Computed values

[r²SCAN] CuCo5Ti6 in Immm, No. 71: magnetization M = 0.29 μB/atom
[r2SCAN+rVV10] Ru4Fe2Y3 in P-1, No. 2: magnetization M = 0.65 μB/atom
[r²SCAN] Ti3PtBa4O12 in R-3m, No. 166: magnetization M = 0.00 μB/atom
[r²SCAN] AgO2 in P42/mnm: magnetization M = 0.00 μB/atom
[r2SCAN+rVV10] RuCr8 in I4/mmm, No. 139: magnetization M = 0.00 μB/atom
[r²SCAN] ThONH in P21/m: magnetization M = 0.00 μB/atom
[r²SCAN] GaNi7As2 in I4/mmm, No. 139: magnetization M = 0.00 μB/atom
[r2SCAN+rVV10] Be17Zr2 in R-3m, No. 166: magnetization M = 0.00 μB/atom
[r²SCAN] D022 VAl3 in I4/mmm: magnetization M = 0.00 μB/atom
[HSE06] AgHf2N in Cmcm, No. 63: magnetization M = 0.00 μB/atom
[r²SCAN] Sr2RhCu in Amm2: magnetization M = 0.00 μB/atom
[r²SCAN] W2NdKO8 in C2/m, No. 12 (remark: 4f moments left out): magnetization M = 0.00 μB/atom